Calculated properties

[BEEF-vdW on rescaled rev-vdW-DF2 geometries] subsurface interstitial Cl under the Cu(100) surface, 1.7 Cl atoms/nm², most stable site 2.15 to 4.3 Å deep (remark: the same calculation in rev-vdW-DF2 missed its lab check on pure metals; metastable, as a structure with a displaced host atom lies over 1 eV lower): absorption energy (Cl taken from gaseous HCl minus ½ H2, negative if exothermic) = 4.24 eV, energy relative to Cl on the surface = 5.32 eV
[r2SCAN with semicore states] a-InGaZnO (In:Ga:Zn = 5:1:3), In atom (bonded to 4 O at 2.00 to 2.13 Å), defect-free quenched configuration #5 (remark: such values missed their lab check, which had only other elements; a learned potential made the glass): quadrupole coupling C_Q of ¹¹⁵In = 213 MHz
[HSE06 hybrid DFT] monoclinic HfO2 [P21/c], Te on O's site, charge -1, spin 1/2, on the O site with 3 Hf at a mean 2.08 Å, about C1 symmetry, nucleus: Hf with 6 O at 2.10 to 2.24 Å and 1 Te at 2.58 Å, with the most spin: net spin on the atom (in its Voronoi cell) = 0.363 electrons, net s spin on the atom (in its PAW sphere) = 0.002 electrons, net p spin on the atom (in its PAW sphere) = 0.003 electrons, net d spin on the atom (in its PAW sphere) = 0.327 electrons
[PBEsol on HSE06 geometries] C [Fd-3m], In on C's site, charge 0, spin 1/2, about C3v symmetry, nucleus: C with 3 C at 1.49 to 1.51 Å and 1 In at 1.89 Å, 3.11 Å from the atom with the most spin, mean of 3 alike: isotropic ¹³C hyperfine coupling a = 0.74 MHz, axial ¹³C hyperfine coupling b (A∥ = a + 2b) = 5.13 MHz, net spin on the atom (in its Voronoi cell) = 0.039 electrons